Crystal & Space group & Method & Result & experiment \\
\hline
NaOCN & R3m & HSE06 hybrid DFT & computed E$_{g}$^dir 6.14 eV & - \\
chalcopyrite BeP$_{2}$Sn & - & HSE06 hybrid DFT & computed E$_{g}$^dir 1.73 eV & - \\
Bi2GeS4 & R-3m & HSE06 hybrid DFT & computed E$_{g}$^dir 1.14 eV; computed band gap in the presence of spin-orbit coupling 0.66 eV & - \\
GeIn$_{2}$Te & I$\bar{4}$2d, tetragonal & HSE06 hybrid DFT & computed E$_{g}$^dir 0.41 eV; computed band gap in the presence of spin-orbit coupling 0.23 eV & - \\
Cu$_{2}$S$_{2}$Se$_{2}$SiZn & C2, monoclinic & HSE06 hybrid DFT & computed E$_{g}$^dir 2.06 eV & - \\
tetragonal Ba$_{2}$MgO$_{7}$Si$_{2}$ & - & HSE06 hybrid DFT & computed E$_{g}$^dir 6.37 eV & - \\
MgMnO$_{3}$ & R$\bar{3}$, rhombohedral & HSE06 hybrid DFT & computed E$_{g}$^dir 4.24 eV & - \\
LiAsTeO6 & P-31c & HSE06 hybrid DFT & computed E$_{g}$^dir 4.91 eV & - \\
Ba$_{6}$Ca$_{7}$H$_{26}$ & C2/m, monoclinic & HSE06 hybrid DFT & computed E$_{g}$^dir 3.37 eV & - \\
O3-NaO$_{2}$Sc & R$\bar{3}$m, rhombohedral & r²SCAN+rVV10 & computed E$_{g}$^dir 5.24 eV & - \\
Sr3ZnAs2O9 & P-3m1 & r²SCANh & computed E$_{g}$^dir 1.19 eV; D$_{calc}$ 6.08 g/cm^3; energy relative to competing phases 198 meV atom⁻¹ & - \\
spinel Fe$_{2}$O$_{4}$Zn & - & HSE06 hybrid DFT & computed E$_{g}$^dir 3.28 eV & smallest direct gap 2.33 eV (spinel, ceramic, optical, partially inverted spinel, diffuse reflectance) \\